DFT results

Task: estimate the r²SCAN on r²SCAN+rVV10 geometries result for a free-standing (111) film of 5 cation layers cut from polar orthorhombic (Pca21) Hf0.5Zr0.5O2 (polar axis c, Hf and Zr in alternate planes, with 4 H2O taken up on each face and 1 × (H⁺ taken off on the positive face and H⁺ added on the negative face) per 45 Å² cell) (remark: not checked against measurements).
Answer: surface energy σ (mean of both faces, relative to the crystal and free H2O at 0 K) -0.32 J/m², relative energy ΔE taking the bulk m-phase (P21/c) and isolated H2O at 0 K as zero -36.5 meV per cation, bulk energy difference ΔE, parent phase minus monoclinic (P21/c) phase 54.6 meV per cation and H2O adsorption energy per cell relative to the bare film (negative = favorable) -9.831 eV